First-principles data

| Formula | Space group | System | Functional | Remark | Result |
|---|---|---|---|---|---|
| PtNb7 | I4/mmm, No. 139 | lattice fixed to that of V7Pt | DFT (LDA) | - | DOS near E_F (about ±0.2 eV) 0.664 states/eV per atom |
| Sc4Ru3In | P4/mmm | - | DFT-PBEsol | - | formation energy -0.5 eV atom⁻¹ |
| TiSi2C3 | P3m1, No. 156 | lattice fixed to that of TaSi2C3 | DFT-HSE06 | - | calculated minimum direct band gap 1.988 eV |
| InB4Sb5 | Imm2, No. 44 | - | SevenNet-0 (machine-learned potential) | - | formation energy 0.4 eV atom⁻¹ |
| WO2 | Fm-3m, No. 225 | biaxially strained by -1% in the (001) plane | DFT-r2SCAN | without LO-TO splitting | highest-frequency Γ mode without LO–TO splitting 572 cm^-1 |
| Al4AsBi3 | Pmm2, No. 25 | - | r2SCAN+D3(BJ) | doubtful: it includes the strain energy of another functional's geometry | formation energy -0.1 eV atom⁻¹ |
| Sn2Cd2Sr | I4/mmm, No. 139 | - | DFT-r2SCAN | - | calculated band gap 0.0 eV |
| Cu4Au | I4/m, No. 87 | - | PET-OMat-S (machine-learned potential) | - | K_0 140 GPa |